First-principles data

PBEsol on HSE06 geometries gives the Zr–O complex (Zr_Al–O_N) in w-AlN (charge -1, spin 1/2, about Cs symmetry, nucleus: Zr with 1 O at 2.11 Å and 4 N at 2.11 to 2.80 Å, part of the defect and with the most spin) (remark: not checked against measurements) a ⁹¹Zr quadrupole coupling constant CQ of 25.8 MHz.